Formula	System	Functional	Length of the newly formed Cl-Zr bond in the product [angstrom]
β-ZrF4(100) with one added ZrF4 unit	ligand transfer F* + SiCl2(CH3)2 → Cl* + SiFCl(CH3)2, which hands Cl to the added Zr atom (originally bonded to 6 F), 1.54 nm² surface cell	r²SCAN+rVV10	2.34